Simulation summary

optB86b-vdW on r2SCAN geometries gives Co migration by the vacancy mechanism in OsAl (Pm-3m) (on Al's site, paired with a vacancy of Al) a Co magnetic moment at the saddle point of 0.84 μ_B.
RPBE on rescaled PBEsol geometries predicts that the solute element Co at the (0001)-oriented free surface of ruthenium (P6$_{3}$/mmc) (close-packed A step with fourfold microfacet, stepped (01$\bar{1}$9) without reconstruction (A and B steps alternate, average terrace width 10.5 Å), substitutional Co_Ru in the step-edge row, 8.1 Å of step per Co) has a local magnetic moment on Co of 1.5 μ_B.
RPBE on r2SCAN geometries predicts that Co at an interstitial site (Co$_{\mathrm{i}}$) in trinickel silicide (Pm$\bar{3}$m) has a local magnetic moment on Co of 0.75 μ_B.
PBEsol on r2SCAN geometries predicts that a Co-for-Si substitution (Co$_{\mathrm{Si}}$) in trimolybdenum silicide (Pm$\bar{3}$n) has a local magnetic moment on Co of 0 μ_B.